Computed values

Crystal; Space group; Case; Functional; Result
monoclinic Cd2Hg2S3Se3Zn2; Pm; 1 + 1 superlattice; PET-OMat-S (machine-learned potential); "VRH shear modulus G 18.32 GPa; VRH Young's modulus 48.98 GPa"
monoclinic IrNb2PtW4; Pm; -; PET-OMat-S (machine-learned potential); "VRH shear modulus G 106.2 GPa; VRH Young's modulus 280.4 GPa; highest zone-center phonon frequency of the computed cell 298.2 cm^-1; Hill-averaged Poisson ratio 0.321; speed of sound (longitudinal, polycrystalline) 4.930 km s⁻¹; transverse sound velocity v_t of the polycrystalline aggregate 2.532 km s⁻¹"